Crystal & Case & Method & Remark & Result \\
\hline
F_O in amorphous In-Ga-Zn-O (In:Ga:Zn = 1:2:1) & charge -1, as a fluoride ion, with two electrons trapped near it, with F bonded to In at 2.16 Å, In at 2.22 Å, In at 2.59 Å & r2SCAN & a learned potential made the glass; the ion has left its site, so it's more like an interstitial near a neutral vacancy & highest harmonic wavenumber of the defect's atoms, with the host held 337 cm-1; Bader charge of that F -0.80 e \\
monolayer H-MoTe2 on a polar monolayer of CuInP2S6 & √3×√3 on 1×1 cells, rotated by 30°, the polar layer strained to fit, the polar layer's dipole towards H-MoTe2, which lies on its side with the Cu & optB86b-vdW & not checked against measurements & valence band offset (H-MoTe2's edge minus the polar layer's) 0.864 eV; valence band edge of H-MoTe2 relative to the vacuum below the polar layer -5.602 eV; conduction band offset (H-MoTe2's edge minus the polar layer's) 0.194 eV; conduction band edge of H-MoTe2 relative to the vacuum below the polar layer -4.442 eV \\
aqueous cleavage of the Al-O bond of Al(OH)2(H2O)-OAl(OH)2(H2O) (a cluster model of Al2O3) by oxalic acid & 3 further explicit waters, etchant at 1 mol/L, a path on which the metal first binds the new group & r²SCAN-D4/SMD//B3LYP-D4 & this method missed its lab check; no saddle was found, so a constrained structure stands in for it; includes the metal's uptake of water; the metal may hold too few waters; forms with a further bridge, which can be much lower, were left out & Gibbs energy of the second transition state relative to the separated reactants (Al-O forms, 25 °C) -27.8 kJ/mol \\
ferroelectric Pca2_1 Hf$_{0.5}$Zr$_{0.5}$O$_{2}$(111) film sandwiched between Ru(0001) electrodes under short-circuit conditions & 6 cation planes thick, ordered alloy, hcp Ru strained to fit the film, abrupt single-domain model, polarization counted from cubic fluorite, with Al in place of all the outermost cations and 1/2 O removed for each outermost cation at its top interface & LDA on r²SCAN+rVV10 geometries & not checked against measurements & difference between the polarities in the two interfaces' mean electron barrier (polarized up minus down) -0.14 eV; energy difference between the polarities (polarized up minus down) -0.24 J/m² \\